Calculated properties

monoclinic TiSn2S6 in C2/m, 2D sheet, 1 layer thick by PBE+D3(BJ) → cleavage energy 0.35 J/m²
monoclinic Mg2ClBr3 in P2/m, 2D sheet, 2 layers thick by PBE+D3(BJ) → cleavage energy 0.21 J/m²
MgAl2H8 in P-3m1, sheet, 3 layers by LDA → cleavage energy 0.45 J/m²
trigonal H2NiO2 in P-3m1, 2D sheet, 2 layers thick by LDA → cleavage energy 1.07 J/m²
trigonal HfSSe in P3m1, 2D sheet, 3 layers thick by PBE+D3(BJ) → cleavage energy 0.43 J/m²
1T-TiTe2 in P-3m1, 2D sheet, 4 layers thick by PBE+D3(BJ) → cleavage energy 0.70 J/m²
monoclinic InSe, 2D sheet, 3 layers thick by PET-OMat-S+D3(BJ) (machine-learned potential) → cleavage energy 0.52 J/m²
monoclinic InGaSe2 in Cm, 2D sheet, 1 layer thick by PBE+D3(BJ) → cleavage energy 0.29 J/m²